{"formula": "Y4Ru3Rh", "sg": "P4/mmm, #123", "case": "Ag atom occupying a Ru lattice site (AgRu) (site 2 of 3), 1 out of 12", "xc": "HSE06", "density of electronic states g(E) within roughly 0.4 eV on either side of the Fermi level [states/eV per atom]": 0.440}
{"formula": "Sc2C (discandium carbide)", "sg": "P-3m1, #164", "xc": "LDA", "density of electronic states g(E) within roughly 0.4 eV on either side of the Fermi level [states/eV per atom]": 0.838}
{"formula": "In6AsSb5", "sg": "Amm2", "xc": "HSE06", "density of electronic states g(E) within roughly 0.4 eV on either side of the Fermi level [states/eV per atom]": 0.270}
{"formula": "VPt2Pd6", "sg": "Fmmm, #69", "case": "neutral Pt monovacancy (v_Pt), 27-atom simulation cell", "xc": "HSE06", "density of electronic states g(E) within roughly 0.4 eV on either side of the Fermi level [states/eV per atom]": 0.673}